{"compound": "ordered Ga0.5Al0.5Sb", "space_group": "P-4m2, no. 115", "system": "Re_Ga center, ordered phase of the alloy", "method": "r²SCAN+rVV10", "Bader charge of the Re atom (defect charge +1) [e]": 0.03, "Bader charge of the Re atom (defect charge 0) [e]": -0.02}